{"formula": "(11-20)-oriented KS2Tm surface", "sg": "R-3m", "case": "6.0 Å slab", "xc": "GGA-PBEsol", "surface energy [J/m2]": 0.73}